Formula; Space group; System; Functional; Remark; Result
AgAlSe2; P-4m2; +0.75% biaxial strain in the (001) plane; r²SCAN; -; "energy relative to the unstrained cell 0.554 meV/atom; mean in-plane stress, positive in tension 0.496 GPa"
6H-SiC; P6_3mc, No. 186; -1% (10-10) biaxial strain; GGA-PBEsol; -; "energy relative to the unstrained cell 3.593 meV/atom; mean in-plane stress, positive in tension -5.654 GPa"
BaMgZnGa2; I-4m2, No. 119; ε_[110] = -1%, uniaxial; MACE-MPA-0 (machine-learned potential); -; "energy relative to the unstrained cell 0.377 meV/atom; uniaxial stress, positive in tension -0.487 GPa"
Sn3Ge8Pb; P3m1, No. 156; -1.5% (11-20) biaxial strain; GFN1-xTB (tight binding); -; "energy relative to the unstrained cell 3.156 meV/atom; mean in-plane stress, positive in tension -0.969 GPa"
Cs2RbAsF6; Fm-3m; +1.6% uniaxial strain along [110]; PET-MAD-S 1.6 (machine-learned potential); -; "energy relative to the unstrained cell 0.436 meV/atom; uniaxial stress, positive in tension 0.427 GPa"
Ga5AlN6; Cmmm; +2% biaxial strain in the (001) plane, other dimensions held; MACE-MPA-0 (machine-learned potential); -; "energy relative to the unstrained cell 10.16 meV/atom; mean in-plane stress, positive in tension 8.101 GPa"
TiGeO4; Cmmm, No. 65; ε_[001] = +1.5%, uniaxial; r²SCAN; -; "energy relative to the unstrained cell 2.785 meV/atom; uniaxial stress, positive in tension 6.147 GPa"
Cu2GaBTe4; I-4, No. 82; +1% [100] uniaxial strain, lateral dimensions fixed; r²SCAN+D4; -; "energy relative to the unstrained cell 0.717 meV/atom; uniaxial stress, positive in tension 0.954 GPa"
In2AlAsSb2; I-4m2, No. 119; +4.5% biaxial (001) strain at constant perpendicular cell length; r²SCAN; -; "energy relative to the unstrained cell 40.70 meV/atom; mean in-plane stress, positive in tension 4.195 GPa"
Hf2Mn3Ir; R-3m, No. 166; -2% (11-20) biaxial strain; optPBE-vdW; "not the ground state; doubtful"; "energy relative to the unstrained cell 13.24 meV/atom; mean in-plane stress, positive in tension -7.191 GPa"
PtAu3; C2/m, No. 12; -2.4% (001) biaxial strain; EAM (force field); -; "energy relative to the unstrained cell 8.738 meV/atom; mean in-plane stress, positive in tension -3.662 GPa"
In2Al5P3As4; R3m, No. 160; ε_[0001] = -1.5%, uniaxial; GGA-PBEsol; -; "energy relative to the unstrained cell 2.001 meV/atom; uniaxial stress, positive in tension -1.836 GPa"
ZnHgSeTe; P3m1, No. 156; +1.5% (001) biaxial strain; GGA-PBEsol; -; "energy relative to the unstrained cell 3.354 meV/atom; mean in-plane stress, positive in tension 1.245 GPa"
MgZr3N; Pmmm, No. 47; -1.2% (100) biaxial strain; PET-OMAD-S (machine-learned potential); -; "energy relative to the unstrained cell 3.414 meV/atom; mean in-plane stress, positive in tension -2.485 GPa"
Ta2PtPd; Cmmm, No. 65; +1% (001) biaxial strain; BEEF-vdW; doubtful; energy relative to the unstrained cell 4.406 meV/atom
Cu2HgSiSeS2Te; Cm, No. 8; ε_[100] = -1%, uniaxial; GGA-PBEsol; -; "energy relative to the unstrained cell 0.635 meV/atom; uniaxial stress, positive in tension -0.940 GPa"